Within r²SCAN, scandium(III) sulfide [C2/m] is found to have a d_min(Sc–first shell) of 2.457 angstrom and a longest Sc–neighbour distance in the first coordination sphere of 2.735 angstrom.

scandium tantalate [C2/c] was studied in HSE06, where its d_min(Sc–first shell) equals 2.111 angstrom and its longest Sc–neighbour distance in the first coordination sphere equals 2.472 angstrom.